Sc-Mg-Ni-Au compound Sc5Mg2Ni2Au [P4/mbm] by DFT-r2SCAN → magnitude of e²qQ/h at the Ni site 21.1 MHz, highest NQR transition frequency for Ni 12.0 MHz
SrRuPdAs2 (strontium ruthenium palladium arsenide) [I-4m2] by DFT-r2SCAN → mean Sr Bader volume 19.3 Å^3, mean Ru Bader volume 18.6 Å^3, mean Pd Bader volume 18.2 Å^3, mean As Bader volume 22.8 Å^3
SrPd3P [P4mm] by DFT-r2SCAN → R(450 nm) 52 %, R(550 nm) 48 %, R(633 nm) 49 %, R(650 nm) 49 %
Zn2SnTa2O8 (zinc tin tantalum oxide) [C2/c] by DFT-r2SCAN → calculated min. direct gap 2.98 eV, calculated E_g^SOC 2.92 eV
FeNi6Zn5 [Cmmm] by DFT-r2SCAN → ω_p 3.62 eV, r.m.s. Fermi speed 4.07 ×10⁵ m/s, product of resistivity and mean free path 16.9 ×10⁻¹⁶ Ω m², minimum plasma frequency 2.88 eV, plasma frequency along the direction where it is highest 4.60 eV, resistivity × MFP along the best axis 11.0 ×10⁻¹⁶ Ω m²
La-Ru-Cu compound La4RuCu [C2/c] by DFT-r2SCAN → La 5d orbital occupancy per atom 2.3, band center ε_5d − E_F of occupied La states -1.47 eV, La 4f orbital occupancy per atom 0.2, band center ε_4f − E_F of occupied La states -1.37 eV, Ru 4d orbital occupancy per atom 7.3, band center ε_4d − E_F of occupied Ru states -2.14 eV
Sr-Mg-Sn compound SrMg3Sn2 [C2/m], 119Sn Mössbauer effect by DFT-r2SCAN → mean isomer shift δ with respect to CaSnO3 or SnO2 1.91 mm/s
TlCdPuCl6 (thallium cadmium plutonium chloride) [P-31c] by r2SCAN+rVV10 → net magnetic moment μ 0.56 μ_B/atom
Ba2MoO5 (barium molybdenum oxide) [Pna2_1] by DFT-r2SCAN → main component V_zz of the EFG tensor at Mo 17.8 ×10²¹ V/m², asymmetry parameter η of the Mo EFG tensor 0.04, magnitude of e²qQ/h at the Mo site 9.46 MHz, highest NQR transition frequency for Mo 2.84 MHz
Ta2WTe6 (tantalum tungsten telluride) [C2/m] by r2SCAN+rVV10 → real permittivity ε′ at 633 nm 12, imaginary relative permittivity (2nk) at 633 nm 11
AgPt(SO4)2 [C2/m] by DFT-HSE06 → max abs(m) in Pt atomic spheres 0.57 μB
C2H6KO10P2V2 [P-1] by r2SCAN+U+rVV10 → N_v at 300 K 9.2e+20 per cm³, energy offset ΔE to the next same-spin valence band 0.15 eV, energy distance to the opposite-spin VBM 1.58 eV